Calculated properties

crystal & space group & functional & result & lab value \\
\hline
cubic Cu₆CrO₈ & Fm3̄m & r²SCAN+U+rVV10 & crystal density 5.11 g/cc; decomposition energy ΔE_d (compound minus competing phases) 138 meV per atom & - \\
tetragonal Th₂N₂Te & I4/mmm & r²SCAN & crystal density 9.28 g/cc; decomposition energy ΔE_d (compound minus competing phases) -368 meV per atom; atomization energy per atom 6.83 eV per atom & density = 9.44 g/cm³ ((Na0.25Bi0.75)2O2Cl type, X-ray density) \\
tetragonal Nb₅Pd₄P₄ & I4/m & r²SCAN & crystal density 8.62 g/cc; decomposition energy ΔE_d (compound minus competing phases) 18 meV per atom; atomization energy per atom 5.60 eV per atom; density of states at the Fermi energy 0.41 per eV per atom & - \\
ThCr2Si2-type ScCo₂Si₂ & - & r²SCAN & crystal density 5.43 g/cc; decomposition energy ΔE_d (compound minus competing phases) -58 meV per atom; atomization energy per atom 5.27 eV per atom; density of states at the Fermi energy 0.42 per eV per atom & - \\
cubic BaZn & Pm3̄m & r²SCAN & crystal density 4.96 g/cc; decomposition energy ΔE_d (compound minus competing phases) 31 meV per atom; atomization energy per atom 1.91 eV per atom; density of states at the Fermi energy 0.72 per eV per atom & - \\
CsPr2Ag3Te5 & Cmcm & r²SCAN+rVV10 & crystal density 6.45 g/cc; decomposition energy ΔE_d (compound minus competing phases) -12 meV per atom & - \\
orthorhombic (BrOF₂)(AsF₆) & Pna2₁ & r²SCAN+rVV10 & crystal density 3.51 g/cc; decomposition energy ΔE_d (compound minus competing phases) 10 meV per atom; atomization energy per atom 2.92 eV per atom & - \\
B2 ScMg & - & r²SCAN & crystal density 2.47 g/cc; decomposition energy ΔE_d (compound minus competing phases) -4 meV per atom; atomization energy per atom 2.91 eV per atom; density of states at the Fermi energy 1.15 per eV per atom & - \\
monoclinic BaSF & C2/m & r²SCAN & crystal density 4.57 g/cc; decomposition energy ΔE_d (compound minus competing phases) -14 meV per atom; atomization energy per atom 4.90 eV per atom & - \\
olivine cobalt orthosilicate & - & r²SCAN+U & crystal density 4.70 g/cc; decomposition energy ΔE_d (compound minus competing phases) -20 meV per atom & density = 4.716 g/cm³ (olivine, X-ray) \\
orthorhombic FePd₅N & Cmmm & r²SCAN & crystal density 10.48 g/cc; atomization energy per atom 4.23 eV per atom; density of states at the Fermi energy 0.672 per eV per atom & - \\
MnNi3Ga & Immm & r²SCAN & crystal density 8.61 g/cc; decomposition energy ΔE_d (compound minus competing phases) 12 meV per atom; atomization energy per atom 4.32 eV per atom; density of states at the Fermi energy 0.42 per eV per atom & - \\
tetragonal PbZrO₄ & I4₁/a & r²SCAN & crystal density 8.24 g/cc; decomposition energy ΔE_d (compound minus competing phases) 47 meV per atom; atomization energy per atom 5.62 eV per atom & - \\
orthorhombic ZnAl₂GeN₄ & Pmn2₁ & r²SCAN & crystal density 4.73 g/cc; decomposition energy ΔE_d (compound minus competing phases) -3 meV per atom; atomization energy per atom 4.95 eV per atom & - \\
monoclinic La₂PtZn & P2₁/m & revTPSS & crystal density 8.77 g/cc; density of states at the Fermi energy 0.84 per eV per atom & - \\
orthorhombic Sr₂Pd₃Si₅ & Ibam & r²SCAN & crystal density 5.78 g/cc; decomposition energy ΔE_d (compound minus competing phases) -7 meV per atom; atomization energy per atom 4.58 eV per atom; density of states at the Fermi energy 0.32 per eV per atom & - \\